## monoclinic BaO₄ (space group P2₁/c)
r2SCAN meta-GGA results
density-of-states mass of conduction electrons: 6.2 m_0
NC (300 K): 3.8e+20 per cm³
ΔE to next CB (same spin): 0.00 eV
opposite-spin CB edge relative to the overall CB minimum: 3.93 eV
effective mass (holes): 7.0 m_0
mh* (DOS): 5.6 m_0